DFT results

Crystal  Space group  System  Method  Distance between the B-N neighbours that the load stretches most (at 8.1% tensile strain) [Å]  Distance between the B-N neighbours that the load stretches most (at 8.8% tensile strain) [Å]
AlN  P6_3mc, no. 186  ordered alloy with B substituting for 1 of 8 Al atoms, wurtzite phase, neutral Al7BN8 cell with P3m1 symmetry, under uniaxial tensile stress in the [0001] direction  r2SCAN  1.861  1.969